Calculated properties

reduced-density amorphous InGaZnO$_4$ (ρ = 5.24 g cm⁻³), Ga atom (bonded to 4 O; 3.75 Å from the defect) at interstitial H (charge +1; as a hydroxyl; nearest metals In at 2.6 Å, In at 2.7 Å, Ga at 3.0 Å, Ga at 3.1 Å and Zn at 3.1 Å)
functional: HSE06 on r2SCAN geometries
remark: such values missed their lab check; a learned potential made the glass
quadrupole coupling C_Q of ⁷¹Ga: 19.4 MHz

(001) SnF$_4$ surface, reaction SnCl3* + F* + HCl(g) → SnCl4* + HF(g) at a top Sn atom (originally bonded to 6 F), surface area of 1.65 nm² per cell
functional: ωB97M-V//r2SCAN+rVV10
remark: not checked against measurements; a state may be metastable
reaction energy of the ligand's uptake: 0.39 eV

the reaction Si2H6* → SiH3SiH2* + H* on Si-terminated CoSi2(111) precovered with 5.4 SiCl per nm², 1.12 nm² cell
functional: rev-vdW-DF2
Si-H distance in the transition state (breaking bond): 1.77 Å
magnitude of the transition state's imaginary frequency (rigid slab): 744 cm-1
net Bader charge on the adsorbate in the transition state: -0.19 e
zero-point correction to the forward barrier: -0.07 eV

gaseous V(SH)3⁺, doublet, cation of: tris(sulfanyl)vanadium
functional: ωB97X-D3(BJ)
zero-point energy: 0.763 eV
lowest harmonic wavenumber: 105 cm-1
highest harmonic wavenumber: 2718 cm-1

free pair of neutral cobalt and germanium atoms, lowest-energy spin-unrestricted solution found
functional: scalar-relativistic r2SCAN
expectation value of S² (0.6 Å apart): 0.76
expectation value of S² (0.7 Å apart): 3.76
expectation value of S² (0.8 Å apart): 3.75
expectation value of S² (0.9 Å apart): 3.76
expectation value of S² (1 Å apart): 3.76
expectation value of S² (1.1 Å apart): 0.76

low-cristobalite SiO$_2$(101) covered with NH$_2$ at an areal density of 4.9 nm⁻², C atom (in C3H9Si; bonded to 3 H and Si; one of 3 alike) of the adsorbed product of the step N-H* + SiMe3(NMe2) → N-SiMe3* + HNMe2, at a coverage of 0.61/nm²
functional: r2SCAN+rVV10
remark: one of several forms of this termination; the surface is metastable, as it has a lower form; the product may have lower forms
bond length C-H: 1.09 Å
bond length C-Si: 1.87 Å
height above the adsorbate-free surface's top heavy atom: 1.7 Å

adsorbate-free Rh(111), surface Rh atom (bonded to 9 Rh, and to Cl of the adsorbate; level with the adsorbate-free surface's top heavy atom; one of 4 alike) beside reacted SiMe2Cl2 (split into C2H6ClSi (on Rh) and Cl (on Rh)), at a coverage of 1.01/nm²
functional: r2SCAN+rVV10
remark: other products may be lower
shortest bond length Rh-Rh: 2.62 Å
longest bond length Rh-Rh: 2.77 Å
bond length Rh-Cl (to the adsorbate): 2.43 Å

an isolated pair of neutral H and Ar atoms, lowest electronic state found, relative to the separate atoms
functional: scalar-relativistic Hartree-Fock
remark: not checked against measurements
interaction energy (2 Å apart): 0.586 eV
interaction energy (2.2 Å apart): 0.337 eV
interaction energy (2.4 Å apart): 0.191 eV
interaction energy (2.6 Å apart): 0.106 eV